DFT results

When a (100) slab of LaSc2Rh9 [C2/m] (12.6 Å thin film) is calculated with HSE06 (remark: doubtful: it includes the strain energy of another functional's geometry), the surface energy σ is 1.85 J/m².